Calculated properties

[LAK on r2SCAN geometries] InGaZnO4 in the amorphous state, In atom (bonded to 6 O; 3.79 Å from the defect) at an O vacancy (charge 0; the missing O was bonded to 2 In and 2 Zn; nearest metals In at 1.4 Å, Zn at 1.8 Å, In at 2.4 Å, Zn at 2.8 Å and In at 3.8 Å) (remark: such values missed their lab check, which had only other elements; a learned potential made the glass): ¹¹⁵In C_Q = 229 MHz
[CCSD(T) with measured sublimation enthalpies] net deposition reaction MoCl4 (g) + 4⁄3 NH3 (g) -> Mo (s) + 2⁄3 N2 (g) + 4 HCl (g): enthalpy change of the reaction at 298 K = 0.02 eV
[rev-vdW-DF2] the reaction Si3H8* → SiH3SiH2* + SiH3* on Si-terminated PtSi(011) (axes b < a < c) (remark: not checked against measurements): energy of reaction with all species adsorbed separately = -1.57 eV
[r2SCAN] Si (Fd-3m) with Ga on 1.85% of the Si sites (9.2×10²⁰ cm⁻³), periodic array of neutral dopants, at the undoped r2SCAN lattice, no spin-orbit coupling (remark: the same calculation in HSE06 missed its lab check): calculated shift in bandgap energy from the undoped to the doped crystal (host-like band edges) = -0.104 eV